{"compound": "RbTl2Bi", "space_group": "Fm-3m, cubic", "system": "(001) biaxial strain, ε = +0.8%", "method": "DFT (LDA)", "D(E) averaged from about 0.2 eV below to about 0.2 eV above EF [states/eV per atom]": 0.219, "⟨vF⟩ [10⁵ m/s]": 7.034, "strain energy [meV/atom]": 0.279, "mean in-plane stress σ∥ (positive = tensile) [GPa]": 0.194}